Computed values

[HSE03] Y2HfP3 [I4/mmm]: electronic density of states near the Fermi level (within about 0.2 eV) = 0.216 states/eV per atom
[N12] Ti8In [I4/mmm]: electronic density of states near the Fermi level (within about 0.2 eV) = 1.341 states/eV per atom
[HSE] ZrTaRu (110) surface [I4mm], slab thickness = 11.3 Å: electronic density of states near the Fermi level (within about 0.2 eV) = 0.610 states/eV per atom
[GGA-PBEsol] Ca3Ir2Ge4 [C2/m], (010) surface, 6.4 Å film: electronic density of states near the Fermi level (within about 0.2 eV) = 0.474 states/eV per atom
[GGA-PBEsol] IrPtGe4, (110) surface slab, thickness ≈ 8 Å (remark: doubtful): electronic density of states near the Fermi level (within about 0.2 eV) = 0.445 states/eV per atom
[GGA-PBEsol] WAlO4 (010) surface [Cmmm], slab thickness = 13.3 Å: electronic density of states near the Fermi level (within about 0.2 eV) = 0.356 states/eV per atom
[r²SCAN] Y3Si, (010) surface slab, thickness ≈ 14 Å: electronic density of states near the Fermi level (within about 0.2 eV) = 1.100 states/eV per atom
[r²SCAN] InSn (11-20) surface [P-6m2], slab thickness = 19.4 Å (remark: doubtful): electronic density of states near the Fermi level (within about 0.2 eV) = 0.557 states/eV per atom
[r²SCAN] RuCoNi2 (10-10) surface [R-3m], slab thickness = 5.9 Å: electronic density of states near the Fermi level (within about 0.2 eV) = 1.259 states/eV per atom, spin polarization near the Fermi level = -43.74 %, maximum local spin moment = 2.064 μB
[GGA-PBEsol] ScZr2Zn6, (10-10) film, about 13 Å thick ({11-20} on the underlying hexagonal axes), with Mg for the outermost Zn: electronic density of states near the Fermi level (within about 0.2 eV) = 0.881 states/eV per atom
[r²SCAN+SOC] ScZr2Au6 [C2/m]: electronic density of states near the Fermi level (within about 0.2 eV) = 0.373 states/eV per atom
[r²SCAN] PtPdSi [Amm2], (010) surface, 14.9 Å film: electronic density of states near the Fermi level (within about 0.2 eV) = 0.248 states/eV per atom
[r²SCAN] TiPdNiAu, (100) surface slab, ca. 8 Å thick, outermost gold exchanged for silver (remark: doubtful: the cells may be in different spin or electronic states, so their differences needn't come from the stated change): electronic density of states near the Fermi level (within about 0.2 eV) = 0.577 states/eV per atom
[r²SCAN] FeCr2Se4 (010) surface [C2/m], slab thickness = 3.6 Å: electronic density of states near the Fermi level (within about 0.2 eV) = 0.333 states/eV per atom, spin polarization near the Fermi level = 78.39 %, maximum local spin moment = 3.369 μB
[HSE] TiIrAu (100) surface [C2/m], slab thickness = 13.1 Å: electronic density of states near the Fermi level (within about 0.2 eV) = 0.526 states/eV per atom
[HSE12s] Ru2CuAl3 (100) surface [P4/nmm], slab thickness = 8.5 Å: electronic density of states near the Fermi level (within about 0.2 eV) = 0.310 states/eV per atom
[GGA-PBEsol] SrFeN2 [P21/c], (110) surface, 8.8 Å film: electronic density of states near the Fermi level (within about 0.2 eV) = 0.628 states/eV per atom
[GGA-PBEsol] In5P3As2 (11-20) surface [R-3m], slab thickness = 5.8 Å: electronic density of states near the Fermi level (within about 0.2 eV) = 0.497 states/eV per atom
[HISS] Rh4Pt5Zn (101) surface [P4/mmm], slab thickness = 5.4 Å: electronic density of states near the Fermi level (within about 0.2 eV) = 0.700 states/eV per atom
[r²SCAN+SOC] BaPtZn (11-20) surface [P63/mmc], slab thickness = 6.6 Å: electronic density of states near the Fermi level (within about 0.2 eV) = 0.433 states/eV per atom
[r²SCAN] RuCoPbO6 [P312]: electronic density of states near the Fermi level (within about 0.2 eV) = 0.280 states/eV per atom, spin polarization near the Fermi level = 79.27 %, maximum local spin moment = 1.000 μB
[MGGAC] Ti6NO2 (11-20) surface [P-31m], slab thickness = 7.7 Å: electronic density of states near the Fermi level (within about 0.2 eV) = 1.202 states/eV per atom
[r²SCAN] Ru2AuAl3, (110) surface slab, thickness ≈ 11 Å, indices referred to the ordered cell, Mg substituted for the outermost Al: electronic density of states near the Fermi level (within about 0.2 eV) = 0.692 states/eV per atom
[HISS] CaNi2P4 [Fddd], (010) surface, 11.5 Å film: electronic density of states near the Fermi level (within about 0.2 eV) = 0.283 states/eV per atom
[HSE12+SOC] TiWCr2N2 [P4mm], (110) surface, 6.2 Å film: electronic density of states near the Fermi level (within about 0.2 eV) = 0.350 states/eV per atom
[r²SCAN+D3(BJ)] Cu3Al4 [R-3m]: electronic density of states near the Fermi level (within about 0.2 eV) = 0.306 states/eV per atom
[LDA+U] TmFe2Si2 (100) surface [I4/mmm], slab thickness = 3.9 Å (remark: doubtful): electronic density of states near the Fermi level (within about 0.2 eV) = 0.946 states/eV per atom
[r²SCAN+SOC] CaAu2GaGe [P4/nmm]: electronic density of states near the Fermi level (within about 0.2 eV) = 0.380 states/eV per atom
[GGA-PBEsol] ZrCrGe (10-10) surface [P-62m], slab thickness = 11.7 Å: electronic density of states near the Fermi level (within about 0.2 eV) = 0.711 states/eV per atom, spin polarization near the Fermi level = 6.68 %, maximum local spin moment = 2.470 μB
[HSE12] BaIrGa2 (11-20) surface [R-3m], slab thickness = 8.6 Å: electronic density of states near the Fermi level (within about 0.2 eV) = 0.484 states/eV per atom
[MS-PBEl] YScAs [P4/nmm]: electronic density of states near the Fermi level (within about 0.2 eV) = 0.733 states/eV per atom
[r²SCAN+SOC] Pd6Au5Ag (001) surface [P2/m], slab thickness = 20.6 Å: electronic density of states near the Fermi level (within about 0.2 eV) = 0.613 states/eV per atom